Computed values

SrMgAu2 (R-3m) by r2SCAN => compression modulus 51 GPa
La5Y11O24 (P1) by r²SCAN + SOC => valence-band spin splitting 13 meV, valence-band spin-splitting constant 0.11 eV Å, conduction-band spin splitting Δc 0.00 meV
HfZn5 (Cmmm) by r2SCAN => interband contribution to ε2 at 0.5 eV 39, interband contribution to ε2 at 0.75 eV 32, interband contribution to ε2 at 1 eV 30, interband contribution to ε2 at 1.25 eV 27, interband contribution to ε2 at 1.5 eV 25, interband contribution to ε2 at 2 eV 20
Hf2Zr3Cu3 (Immm) by r2SCAN => volume 18.6 Å³ per atom